DFT results

formula; space group; case; theory; remark; result
ordered MgS0.6Se0.2Te0.2; Imm2; -; revPBE0+SOC; -; computed band gap 3.24 eV
Br2PtTe; P2_1/m; at the lattice parameters of PtTeCl2; DFT-HSE06; -; computed smallest direct gap 1.807 eV
ordered Cd0.75Zn0.25S0.5Te0.5; P3m1; 6 GPa; Stillinger-Weber (force field); -; volume 25.4 Å³ per atom
ordered Ca0.2Sr0.8; R-3m; -; DFT-HSE06; without LO-TO splitting; highest zone-center phonon 109 cm⁻¹
BiMoN3 (bismuth molybdenum nitride); Pmc2_1; -; PET-OMat-S+D3(BJ) (machine-learned potential); -; lowest optical phonon at the zone centre (negative if imaginary) 35.72 cm⁻¹
CsIBr2; P63/mmc; -; DFT-PBEsol; -; static dielectric constant 5.6
CdS; P3121; -; DFT-HSE06; doubtful; lowest optical phonon at the zone centre (negative if imaginary) 15.44 cm⁻¹
O5Rb2SSe; P1; -; MACE-MPA-0 (machine-learned potential); -; "shear modulus (Hill average) 4.72 GPa; Young's modulus (Hill average) 11.95 GPa; Poisson's ratio (Hill average) 0.265; longitudinal speed of sound in a polycrystal 2.255 km/s; transverse speed of sound in a polycrystal 1.274 km/s; elastic Debye temperature 148.5 K"